Calculated properties

bare TiN(100), tricarbonyl(trimethylenemethane)ruthenium adsorbed on a full inhibitor layer of trimethoxy(phenyl)silane (bound by SiPh(OMe)3 → SiC8H11O2* + CH3O*; 1.1 per nm²), less one molecule per cell,, 1.78 nm² cell by r2SCAN+rVV10 (remark: its electronic state is in doubt) → d$_{min}$(O_molecule–Ti_surface) 2.42 Å, height of the precursor Ru atom above the topmost heavy atom of the undisturbed layer 0.9 Å, net charge of the adsorbed molecule by Bader charge analysis -0.15 e
clean C54-TiSi$_{2}$(001), (cyclopentadienyl)trimethoxohafnium adsorbed, 1.57 nm² cell by r2SCAN+rVV10 (remark: the slab has a lower form) → d$_{min}$(O_molecule–Ti_surface) 1.96 Å, d$_{min}$(Hf_molecule–Si_surface) 2.79 Å, maximum Hf-O bond elongation upon adsorption 14 %, net charge of the adsorbed molecule by Bader charge analysis -0.32 e